Calculated properties

We ran WC on tetragonal Ti4RuPd [P4/mmm] and found that its density of states within about 0.2 eV of the Fermi energy is 0.720 states/eV per atom.
We ran HSE06 on a (100)-oriented surface of orthorhombic Hf2MoZn2 [Cmmm] (3.6 Å thick film) and found that its density of states within about 0.2 eV of the Fermi energy is 0.645 states/eV per atom.
When AuAg [P-6m2] is calculated with PBEsol, the density of states within about 0.2 eV of the Fermi energy is 0.289 states/eV per atom and the average electron speed at the Fermi level is 12.75 10⁵ m/s.
We ran vdW-DF3-opt2 on a (100)-oriented surface of tetragonal YZn2Ga2 [I4/mmm] (6.1 Å thick film) (remark: doubtful) and found that its density of states within about 0.2 eV of the Fermi energy is 0.534 states/eV per atom.
When a (10-10)-oriented surface of hexagonal ScPdP [P-62m] (22.6 Å thick film) is calculated with r2SCAN, the density of states within about 0.2 eV of the Fermi energy is 0.363 states/eV per atom.
We ran LDA on the (111) surface of RhNi3 [Pm-3m] (8.2 Å film) (remark: doubtful) and found that its density of states within about 0.2 eV of the Fermi energy is 1.923 states/eV per atom.
When the (001) surface of Ti5VGa6 [Immm] (5.8 Å film) is calculated with HSE06, the density of states within about 0.2 eV of the Fermi energy is 0.530 states/eV per atom.
We ran PBEsol on the (11-20) surface of LaYNi4Sn2 [P-6m2] (6.5 Å film) and found that its density of states within about 0.2 eV of the Fermi energy is 0.755 states/eV per atom.
We ran HISS on a (001)-oriented surface of orthorhombic moly disilicide [Pnma] (4.2 Å thick film) and found that its density of states within about 0.2 eV of the Fermi energy is 0.186 states/eV per atom.
We ran PBEsol on a (001)-oriented slab of Pd3AuSn (around 9 Å in thickness, indices relative to the ordered structure's axes, outermost Sn exchanged for Ag) and found that its density of states within about 0.2 eV of the Fermi energy is 0.466 states/eV per atom.
We ran HSE06 on monoclinic Zr3Au2Zn4 [C2/m] and found that its density of states within about 0.2 eV of the Fermi energy is 0.551 states/eV per atom.
When a (100)-oriented slab of ScGeTe (thickness ≈ 10 Å, indices referred to the ordered cell) is calculated with BLYP (remark: doubtful), the density of states within about 0.2 eV of the Fermi energy is 0.544 states/eV per atom.
We ran HSE06 on the (110) surface of Ba4AuAg2 [C2/m] (13.8 Å film) and found that its density of states within about 0.2 eV of the Fermi energy is 0.665 states/eV per atom.
We ran PBEsol on the (010) surface of Ca2YAu2AgIn3 [Amm2] (20.3 Å film) (remark: doubtful) and found that its density of states within about 0.2 eV of the Fermi energy is 0.591 states/eV per atom.
We ran HSE06 on a (100)-oriented surface of orthorhombic ScNiCu [Cmcm] (7.9 Å thick film) and found that its density of states within about 0.2 eV of the Fermi energy is 0.430 states/eV per atom.
We ran PBEsol on a (10-11) film of La3Y2 (about 9 Å thick ({733} on the underlying cubic axes)) and found that its density of states within about 0.2 eV of the Fermi energy is 1.739 states/eV per atom.